First-principles data

1. F at the (10-12)[1-210] symmetric tilt grain boundary in hcp Ru, substituting for Ru, 5.84 solute atoms per nm²: r2SCAN + Landauer transport (remark: this method missed its lab check on pure metals' clean boundaries; the solute changed the boundary's structure; may not be converged) segregation-induced change in GB specific resistance 0.165 fΩ m², specific resistance 0.709 fΩ m², average probability of electron reflection 55.3 %, G/A (Landauer) 0.7796 ×10¹⁵ S/m²
2. an adlayer of TaCp on Si-terminated TaSi2(10-12), 2.04 nm² cell: optB88-vdW//rev-vdW-DF2 (remark: not checked against measurements; the surface itself rearranges) average formation energy per adsorbate at a coverage of 2.0 nm⁻², relative to bulk Ta and gas-phase CH4 and H2 3.74 eV, average formation energy per adsorbate at a coverage of 2.5 nm⁻², relative to bulk Ta and gas-phase CH4 and H2 3.79 eV, average formation energy per adsorbate at a coverage of 2.9 nm⁻², relative to bulk Ta and gas-phase CH4 and H2 3.93 eV, average formation energy per adsorbate at a coverage of 3.4 nm⁻², relative to bulk Ta and gas-phase CH4 and H2 4.12 eV
3. an isolated pair of neutral Al and Hg atoms, lowest electronic state found, relative to the separate atoms: scalar-relativistic LDA (remark: not checked against measurements) interaction energy at a separation of 0.6 Å 847.9 eV, interaction energy at a separation of 0.7 Å 505.7 eV, interaction energy at a separation of 0.8 Å 316.4 eV, interaction energy at a separation of 0.9 Å 201.8 eV, interaction energy at a separation of 1 Å 127.8 eV, interaction energy at a separation of 1.1 Å 81.73 eV
4. 2L α-In2Se3 (tetrahedral sides outward, AbBcA/BaCcB → AbBcA/CbAaC sliding), under a normal load of 4 GPa, stacking sequence read from the bottom, uppercase = anion: r2SCAN+rVV10 (remark: not checked against measurements) magnitude of the electrostatic potential step across a lone α-In2Se3 layer on this lattice 1.364 V
5. Br atom transfer from adsorbed SiBr2 to the Si-terminated (112) surface of tetragonal MoSi2, leaving SiBr*: harmonic transition-state theory on rev-vdW-DF2 (remark: this method missed its lab check on barriers; the surface itself rearranges) log10(k_rev/s⁻¹) at 300 °C, per site at unit coverages 8.0
6. H-transfer step from adsorbed CH2CCHCH to the Rh(111) surface, CH2CCHCH* → CH2CCHC* + H*: rev-vdW-DF2 (remark: not checked against measurements) ΔE_rxn (species adsorbed separately) -0.04 eV
7. an isolated pair of neutral Tc and Ta atoms, lowest electronic state found, head-on collision, by centre-of-mass energy: scalar-relativistic r2SCAN (remark: not checked against measurements) apsis of the collision at 300 eV 0.933 angstrom, apsis of the collision at 1000 eV 0.709 angstrom, apsis of the collision at 3000 eV 0.523 angstrom
8. a-InGaZnO4 model prepared by cooling at 270 K/ps, In atom (bonded to 5 O at 2.06 to 2.31 Å), non-defective cell, melt-quench realization 7: r2SCAN with semicore states (remark: such values missed their lab check, which had only other elements; a learned potential made the glass) C_Q (e²qQ/h) of ¹¹⁵In -229 MHz